{"compound": "Sr3IrO6 (strontium iridium oxide)", "space_group": "Fm-3m", "method": "TPSS", "remark": "doubtful: it includes the strain energy of another functional's geometry", "formation energy [eV/atom]": -1.97}
{"compound": "TaTi2 intermetallic", "space_group": "Cmmm", "method": "PBEsol", "formation energy [eV/atom]": 0.10}
{"compound": "ordered Sr0.5Ca0.5AuSi", "space_group": "P-3m1", "method": "PET-OMat-S (machine-learned potential)", "formation energy [eV/atom]": -0.66}
{"compound": "Cd2AlNS2", "space_group": "Cmc2_1", "method": "HSE06", "formation energy [eV/atom]": -0.77}
{"compound": "KCoNiF6 (potassium cobalt nickel fluoride)", "space_group": "Imma", "method": "PBE+U", "formation energy [eV/atom]": -2.48}
{"compound": "Sb2S2Te", "space_group": "I4/mmm", "method": "LDA", "remark": "doubtful: it includes the strain energy of another functional's geometry", "formation energy [eV/atom]": -0.13}
{"compound": "C2H12Tl2N2", "space_group": "P2_1/c", "method": "HSE06+D3(BJ)", "remark": "doubtful: it includes the strain energy of another functional's geometry", "formation energy [eV/atom]": 0.10}
{"compound": "Au2InBi3", "space_group": "P4/mmm", "method": "optB88-vdW", "formation energy [eV/atom]": 0.11}
{"compound": "CdZnSSe", "space_group": "R3m", "method": "LDA", "formation energy [eV/atom]": -0.67}
{"compound": "Cs2MnF4 (cesium manganese fluoride)", "space_group": "I4/mmm", "method": "PBEsol", "formation energy [eV/atom]": -2.60}
{"compound": "In2Te3 (indium telluride)", "space_group": "P3m1", "method": "r2SCAN+rVV10", "formation energy [eV/atom]": -0.15, "experimental value": "In2Te3 (cubic, F-43m): formation enthalpy -191.6 kJ/mol (298 K)"}
{"compound": "Ca2Sc3S6 (calcium scandium sulfide)", "space_group": "C2/m", "method": "HSE06", "formation energy [eV/atom]": -2.22}
{"compound": "MgAl2Nb6C3 (magnesium aluminum niobium carbide)", "space_group": "Cm", "system": "33% unlike-species pairs, Cm ordering", "method": "r2SCAN+D3(BJ)", "formation energy [eV/atom]": -0.52}
{"compound": "Nb2WVS8 (niobium tungsten vanadium sulfide)", "space_group": "Pmm2", "method": "LDA", "remark": "doubtful: it includes the strain energy of another functional's geometry", "formation energy [eV/atom]": -1.12}
{"compound": "Hf2InC MAX phase", "method": "LDA", "remark": "doubtful: it includes the strain energy of another functional's geometry", "formation energy [eV/atom]": -0.81}
{"compound": "SrNiGe3 (strontium nickel germanide)", "space_group": "I4mm", "method": "r2SCAN+rVV10", "remark": "doubtful: it includes the strain energy of another functional's geometry", "formation energy [eV/atom]": -0.49}
{"compound": "V5CrFe4", "space_group": "P4/mmm", "method": "PET-OMat-S (machine-learned potential)", "formation energy [eV/atom]": -0.14}
{"compound": "ordered Mg0.5Zn1.5CoSi", "space_group": "P3m1", "method": "OFR2", "remark": "doubtful: it includes the strain energy of another functional's geometry", "formation energy [eV/atom]": -0.24}
{"compound": "HfNbSiGe", "space_group": "P21/m", "method": "PBEsol+SOC", "remark": "doubtful: it includes the strain energy of another functional's geometry", "formation energy [eV/atom]": -0.65}
{"compound": "CO2", "space_group": "C2/m", "method": "r2SCAN+rVV10", "formation energy [eV/atom]": -0.85}
{"compound": "Fe6CoNi5", "space_group": "P2/m", "method": "r2SCAN", "remark": "doubtful: it includes the strain energy of another functional's geometry", "formation energy [eV/atom]": -0.07}
{"compound": "InZr4SnN4 (indium zirconium tin nitride)", "space_group": "Cm", "method": "PBEsol", "formation energy [eV/atom]": -1.07}
{"compound": "Ag3BrI2", "space_group": "Imm2", "method": "PBEsol", "formation energy [eV/atom]": -0.36}
{"compound": "Rb2CuNiCl6", "space_group": "P-3m1", "method": "r2SCAN", "formation energy [eV/atom]": -1.44}
{"compound": "OsIn3 intermetallic", "space_group": "P4_2/mnm", "method": "HSE06", "formation energy [eV/atom]": -0.11}
{"compound": "Sc3Pd2Cu", "space_group": "P-3m1", "method": "r2SCAN", "formation energy [eV/atom]": -0.72}
{"compound": "ScBi3V2O9 (scandium bismuth vanadium oxide)", "space_group": "C2/m", "method": "HSE06", "remark": "doubtful: it includes the strain energy of another functional's geometry", "formation energy [eV/atom]": -1.84}
{"compound": "Sr4In2C (strontium indium carbide)", "space_group": "I4_1/amd", "method": "BLYP", "remark": "doubtful: it includes the strain energy of another functional's geometry", "formation energy [eV/atom]": -0.25}
{"compound": "Fr9SbAs2", "space_group": "Immm", "method": "PBEsol", "formation energy [eV/atom]": -0.21}
{"compound": "CrMn2AlB4", "space_group": "Pmmm", "method": "r2SCAN", "formation energy [eV/atom]": -0.32}
{"compound": "ordered CdS0.2Se0.2Te0.6", "space_group": "R3m", "method": "SCAN+rVV10", "remark": "doubtful: it includes the strain energy of another functional's geometry", "formation energy [eV/atom]": -0.52}
{"compound": "Mg7S2Te5", "space_group": "R3m", "method": "MACE-MPA-0 (machine-learned potential)", "formation energy [eV/atom]": -1.00}